First-principles data

I41/amd TiO2(112) on Cmc21 Bi2GeO5(100) by r2SCAN+rVV10 with HSE06 band edges => valence offset (film less substrate) 0.16 eV
I-4 Zr3Te(110) on Cmcm ZrSi2(010) by r2SCAN+rVV10 => work of separation 4.79 J/m², shortest distance across 2.59 Å, contact potential -1.85 eV
hexagonal CdS (10$\bar{1}$0)/NaF (100) interface by r2SCAN+rVV10 => work of separation 0.32 J/m², shortest distance across 2.40 Å, interface dipole 1.82 eV
bilayer with GaS on top of BiI$_{3}$ by r2SCAN+rVV10 with HSE06 band edges (remark: this method failed a lab check: barrier for holes) => hole barrier from the lower sheet into the upper 0.009 eV
F-43m DyNiSb(110) on I-42d ZnGeAs2(110) by r2SCAN+rVV10 => work of separation 1.47 J/m², shortest distance across 2.39 Å, interface dipole -1.12 eV
YSb (100)/Sr$_{3}$P$_{2}$O$_{8}$ (01$\bar{1}$2) interface by r2SCAN+rVV10 => shortest distance across 2.34 Å, interface dipole 1.80 eV
P-4m2 Ga2AsP(001) [zincblende (100)] on P4/nmm BiOCl(001) by r2SCAN+rVV10 => work of separation 0.47 J/m², shortest distance across 2.83 Å, interface dipole 0.14 eV
Ta$_{3}$B$_{4}$ on an InAlAs$_{2}$ (110) substrate by r2SCAN => interface energy 2.07 J/m²